Computed values

Calculations on SnGe4 (R3m) ((010) biaxial strain, ε = +2.4%) with DFT (PBE) yield an average volume per atom of 27 Å³/atom.

Calculations on HfZrGeSiO8 (I-4) ((001) biaxial strain, ε = +1.6%) with DFT (PBE) yield a strain component in the direction normal to (001) of -1.404 %.

With DFT (PBE), we obtain for Ag3In3SnSb (Pm) (+1.2% biaxial strain in the (010) plane) an average volume per atom of 25 Å³/atom.

When ZrO2 (tetragonal, P42/nmc) is measured, the smallest direct gap is 5.87 eV (film, nanostructure, 5 nm layers in Al2O3 nanolaminate, Al2O3 absorption subtracted, optical transmission and reflection). Calculations on tetragonal zirconia ([110] axis strained uniaxially by -0.75%) with DFT (PBE) yield a calculated lowest direct band-gap energy E_dir of 4.152 eV.

As measured, unstrained Fe0.5Ni0.5 (alloy, Fm-3m) has an ordered moment of 2.54 μB (single crystal, for Fe, 300 K, disordered, neutron scattering). Calculations on NiFe (R-3m) ((0001) biaxial strain, ε = +1%) with DFT (PBE) yield a density of states within about 0.2 eV of the Fermi energy of 0.893 states/eV per atom, a mean carrier speed at the Fermi energy of 3.453 10⁵ m/s, a spin polarization P close to the Fermi level of -54.56 % and a largest atomic spin magnetic moment of 2.482 Bohr magnetons.

Calculations on SrMgF4 (Cmc21) (-1% biaxial strain in the (001) plane) with DFT (PBE) yield a ΔE vs. the undeformed cell of 1.139 meV per atom and a ⟨σ_∥⟩ (tension positive) of -1.101 GPa.

Calculations on IrNi3Si4 (Pm) with r2SCAN meta-GGA yield a crystallographic density D_x of 7.914 g/cm^3, a mean NN distance of 2.305 Å, a cell parameter a of 5.193 Å, a length of lattice vector b of 3.357 Å, a lattice parameter c of 5.785 Å and a conventional unit-cell parameter β of 90.03 deg.

With DFT (PBEsol), we obtain for La3Fe2AlO9 (Cmmm) a magnetic moment of 0.4 μB per atom.